Simulation summary

crystal & case & method & remark & net Si growth per cycle (400 °C) [atoms/nm²] & net Ti growth per cycle (400 °C) [atoms/nm²] \\
\hline
thermal ALD of TiSi2 on Si/Ti-terminated C54-TiSi2(131) (axes a < b < c) from Ti(N(CH3)2)2Cl2, then SiHCl3, then H2 & doses: 10 Pa for 2 s then 100 Pa for 10 s then 100 Pa for 10 s, with 5 s purges & a mean-field microkinetic model on rev-vdW-DF2 (worse than guessing on published processes) & this model missed its lab check; growth from the precursor alone may be false; the model has no sink for the precursor's carbon, so any that stays limits growth; some by-products' volatility is assumed; saturation is unsure, as dense layers rebuild the surface; etching; that may be false, as this functional puts deposition too far uphill; etching may be this functional's error & -3.5 & -1.7 \\